compound, symmetry, system, method, electron effective mass [mₑ]
hexagonal La2O3, P-3m1, "+3% biaxial strain in the (0001) plane, other dimensions held", PBEsol, 1.23
lithium niobite (LiNbO₂), -, at p = 1.5 GPa, PBE, 1.71
AlGa₂N₄Y, "P4̄2m, no. 111", -, PBE, 0.20
orthorhombic S₂Si, -, +0.8% (001) biaxial strain, PBE+D3(BJ), 0.92